Calculated properties

[G0W0 from r2SCAN] BiZn7O3F13 (P21): bandgap calculated with G0W0 = 2.46 eV
[DFT (r2SCAN)] Sc3Nb3C5 (#8): ΔE_f = -0.8 eV per atom
[r2SCAN+rVV10] NaNbSe2 (P63/mmc), (0001) surface: ionization potential = 2.0 eV
[r2SCAN, quasi-harmonic to first order] Mn3TiN4 (#123): mean linear thermal expansion coefficient at 300 K from r2SCAN = 9.7 ppm/°C, mean linear CTE (300–1000 K, r2SCAN) = 10.9 ppm/°C, average Grüneisen parameter at 300 K (r2SCAN) = 1.51, thermal pressure coefficient αK_T at 300 K calculated with r²SCAN = 5.47 MPa/K